3R-CuO$_2$Y, (11$\bar{2}$0) biaxial strain, ε = +1% by HSE → theoretical band-gap energy 3.9 eV [measured: unstrained CuO2Y (phase not stated): optical gap = 3.5 eV]
trigonal CdO$_6$SeZr (P312), at the lattice parameters of CdTiSeO$_6$ by B1WC → theoretical band-gap energy 3.3 eV
monoclinic Al$_4$GaInP$_2$Sb$_4$ (Cm) by DD-PBE0 → theoretical band-gap energy 1.2 eV
orthorhombic In$_2$N$_4$ScY (Pmm2), uniaxial [001] strain of -2% by evGW0@r2SCAN → theoretical band-gap energy 2.4 eV
monoclinic Sc$_2$SeTe$_2$ (Cc), strained +1.5% in shear between [010] and [001] by HSE → theoretical band-gap energy 1.2 eV
tetragonal CGa$_2$Ru$_2$Y (P4/mmm) by optPBE-vdW → theoretical band-gap energy 0.0 eV
GaAlN2 (P4/nmm), at 4 GPa by rVV10 → theoretical band-gap energy 1.7 eV
cubic MoTaTiW (F$\bar{4}$3m) by HISS → theoretical band-gap energy 0.0 eV